Computed values

RbBr$_{2}$Cl [R3m] | r2SCAN+rVV10 with independent particles and HSE06's gap | electronic permittivity by independent particles 3.98 | spread of the onset of absorption between polarisations 0.01 eV | limiting solar efficiency of a film 500 nm thick 1.1 % | absorption coefficient at 589 nm 0.00 per μm